Simulation summary

W(110), with half a layer of O in threefold hollows (2×1), surface W atom (bonded to 2 O and 10 W, and to N of the adsorbate; 1.1 Å below the adsorbate-free surface's top heavy atom) beside the adsorbed product of the step NH3 → NH2* + H* (NH3 dissociates at a bond to H), coverage 0.88 per nm² by PBEsol ΔSCF on r2SCAN+rVV10 geometries (remark: its lab check passed, but had no case like this; the product may have lower forms) → W 4f7/2 core-level binding energy (CLBE, Fermi-level reference, aligned to one measured peak) 31.80 eV, W 4f7/2 binding energy shift relative to the substrate peak 0.41 eV